Computed values

compound; system; theory; remark; ΔEB(C 1s) relative to C bound to 2 F in CF2(g) [eV]; initial-state contribution to the C 1s core-level shift relative to C bonded to 2 F in gas-phase CF2 [eV]; electronic relaxation part of the carbon 1s XPS shift, referenced to C attached to 2 F in CF2 vapour [eV]
amorphous SiO2 with 4.1 Si-CH3 per nm²; "C atom (in CHF2; bonded to H and 2 F, and to C of the surface) of reacted CF2 (turned into CHF2 (with H from the slab, on C)), coverage 0.69 per nm²"; r2SCAN ΔSCF on r2SCAN+rVV10 geometries; "not checked against measurements; one small patch, and a learned potential made the glass; other products may be lower"; -3.61; -1.43; -2.18